Simulation summary

We ran r2SCAN+rVV10 on one Li atom on a free-standing trigonal-prismatic (1H) MoS₂ monolayer missing two adjacent S atoms from its upper face (adsorption from the upper side, 79 sheet atoms per supercell) and found that its absolute HOMO level on the vacuum scale, atom side is -5.10 eV and its LUMO level, with the atom-side vacuum level as zero is -4.61 eV. When dissociation of adsorbed CHCHCHCHC into adsorbed CCHCHCHC and an adsorbed H atom on Al-terminated γ-TiAl(110) is calculated with optB88-vdW//rev-vdW-DF2 (remark: the same calculation in rev-vdW-DF2 missed its lab check), the activation energy (Ea) relative to the adsorbed reactant state is 0.36 eV. When a short-circuited W(110)/Hf₀.₅Zr₀.₅O₂(001)/W(110) capacitor with a polar Pca2_1 film (8 cation planes thick, ordered alloy, bcc W strained to fit the film, abrupt single-domain model, polarization counted from cubic fluorite, with 1/6 O removed for each outermost cation at its top interface, polarized toward the top interface) is calculated with LDA on r2SCAN+rVV10 geometries (remark: not checked against measurements), the Δ(E_CBM − EF) at the top interface relative to the stoichiometric termination is -0.14 eV. We ran r²SCAN on an O atom (bonded to 2 In and 2 Zn; 3.01 Å from the defect) at an O vacancy holding one H (charge -1; as H on metal; the missing O was bonded to 1 In and 3 Zn; nearest metals Zn at 1.6 Å, Zn at 1.8 Å, In at 2.0 Å, Zn at 2.2 Å and Zn at 3.1 Å) in amorphous In-Ga-Zn-O (In:Ga:Zn = 5:1:6) (remark: not checked against measurements; a learned potential made the glass; it may ionize in a larger cell; metals trap two of the electrons, and in HSE06 such forms are almost never as stable as charge +1; without the cell's charged background, about 0.2 eV higher per unit of positive charge; with the core hole its sign may differ) and found that its O 1s binding energy shift without final-state effects, relative to the O average in the defect-free film is -0.26 eV and its O 1s BE shift (initial state only, same atom, defective minus pristine) is 0.00 eV. We ran ωB97M-V//r2SCAN+rVV10 on tetrakis(dimethylamido)hafnium adsorbed on amorphous Si2N2O with 1.7 NH2, 3.4 OH and 3.4 NH per nm² (1.18 nm² cell) (remark: not checked against measurements; crowded by its periodic images; one patch of a glass that a learned potential made; the adsorbed molecule has a nearly broken bond; the slab has a lower form) and found that its adsorption energy of the intact molecule, negative when bound is -1.70 eV. When N on O's site in amorphous In-Ga oxide (In:Ga = 2:1) (at an O site originally bonded to Ga at 1.85 Å, In at 2.17 Å, In at 2.18 Å, Ga at 2.23 Å) is calculated with HISS (remark: a learned potential made the glass; not checked against measurements, and a related check on crystals missed; a single hole may be bound too weakly; one site in one model), the (+1/0) level's depth below the conduction band minimum is 1.09 eV, the (0/−1) level's depth below the conduction band minimum is 1.02 eV, the (+1/0) level relative to the valence band maximum is 2.20 eV and the (0/−1) level relative to the valence band maximum is 2.28 eV. We ran HSE on the point defect In_Si in 4H-carborundum (site 2b, first coordination shell 4 × C, average site–C distance 1.89 Å) (remark: a lower state may be missing; not checked against measurements) and found that its maximum stable charge state, q_max is 0.00 e and its lowest stable charge state is -1 e. We ran PW6B95-D3(BJ)//ωB97X-D3(BJ) on the WF₅ + SiH₃F abstraction channel of the gas-phase WF₆ + SiH₃ reaction (remark: the same calculation in ωB97M-V missed its lab check on transition metals' reaction enthalpies; strong spin-orbit coupling is left out) and found that its enthalpy change from reactants to products at 298 K is -128.6 kJ/mol. When a C atom (bonded to 2 H, O and C) of intact adsorbed EtOH on bare W(110) (coverage 0.88 per nm²) is calculated with PBEsol ΔSCF on r2SCAN+rVV10 geometries (remark: not checked against measurements), the core-level C 1s binding-energy shift (relative to C bonded to 2 H, O and C in gaseous EtOH, after adding the adsorbate-free surface's work function) is -0.74 eV. We ran ωB97M-V//ωB97X-D3(BJ) on gaseous MeSH (name: methanethiol) and found that its first vertical ionization energy is 9.42 eV and its IP_ad is 9.34 eV. When ZnEt2 adsorbed on bare β-Ga2O3(010) (coverage 0.73 per nm², reacted: split into ZnC2H5 (on Ga and O) and C2H5 (on Ga), 1 Zn-C bond opened) is calculated with ωB97M-V//r2SCAN+rVV10 (remark: not checked against measurements; the surface is metastable, as it has a lower form; other products may be lower), the reaction energy for chemisorption from the gas, with reaction at the surface (negative = exothermic) is -3.28 eV. When the fluorite CoSi₂ Σ11 (113)[11̄0] symmetric tilt boundary with Al replacing Si (2.13 at/nm² of solute) is calculated with r²SCAN, the nearest-neighbor Al-Co distance (shortest) is 2.43 Å, the nearest-neighbor Al-Si distance (shortest) is 2.55 Å and the extra boundary-normal displacement of the grains compared with the clean boundary (positive = expansion) is 0.02 Å.